## amorphous In-Ga-Zn oxide (In:Ga:Zn = 3:2:1), O atom (of those within 4 Å) whose 1s level changes most at an O vacancy holding one H (charge -1; with two electrons trapped on metals)
r²SCAN ΔSCF results
remark: not checked against measurements; a learned potential made the glass; most sites may ionize in a larger cell; some sites include a lasting rearrangement of the glass; most sites are probably less stable than at charge +1
O 1s XPS BE shift variability between sites (1 SD, n = 32): 0.48 eV

## amorphous In-Ga-Zn oxide (In:Ga:Zn = 2:1:3), O atom (of those within 4 Å) whose 1s level changes most at an O vacancy holding one H (charge -1; with two electrons trapped on metals)
r²SCAN ΔSCF results
remark: not checked against measurements; a learned potential made the glass; most sites may ionize in a larger cell; some sites aren't minima in HSE06; some sites include a lasting rearrangement of the glass; most sites are probably less stable than at charge +1
O 1s XPS BE shift variability between sites (1 SD, n = 25): 0.42 eV

## amorphous InGaZnO4 (cooled at 3 K/ps), O atom (of those within 4 Å) whose 1s level changes most at an O vacancy holding one H (charge -1; with two electrons trapped on metals)
r²SCAN ΔSCF results
remark: not checked against measurements; a learned potential made the glass; some sites may ionize in a larger cell; some sites include a lasting rearrangement of the glass; most sites are probably less stable than at charge +1
O 1s XPS BE shift variability between sites (1 SD, n = 29): 0.37 eV

## amorphous In-Ga-Zn oxide (In:Ga:Zn = 5:1:3), O atom (of those within 4 Å) whose 1s level changes most at an O vacancy holding one H (charge -1; with two electrons trapped on metals)
LAK ΔSCF on r²SCAN geometries results
remark: not checked against measurements; a learned potential made the glass; most sites may ionize in a larger cell; most sites are probably less stable than at charge +1
O 1s XPS BE shift variability between sites (1 SD, n = 18): 0.43 eV

## amorphous In-Ga-Zn oxide (In:Ga:Zn = 2:1:2), O atom (of those within 4 Å) whose 1s level changes most at an O vacancy holding one H (charge +1)
r²SCAN ΔSCF results
remark: not checked against measurements; a learned potential made the glass; some sites include a lasting rearrangement of the glass
O 1s XPS BE shift variability between sites (1 SD, n = 21): 0.34 eV

## amorphous-phase In2O3, O atom (of those within 4 Å) whose 1s level changes most at interstitial H (charge -1)
HSE06 ΔSCF on r²SCAN geometries results
remark: not checked against measurements; a learned potential made the glass; some sites aren't minima in HSE06; some sites include a lasting rearrangement of the glass; most sites probably have a lower form
O 1s XPS BE shift variability between sites (1 SD, n = 28): 0.30 eV

## amorphous In-Ga oxide (In:Ga = 1:5), hydroxyl's O at interstitial H (charge +1)
HSE06 ΔSCF on r²SCAN geometries results
remark: a learned potential made the glass; some sites include a lasting rearrangement of the glass
O 1s XPS BE shift variability between sites (1 SD, n = 32): 0.41 eV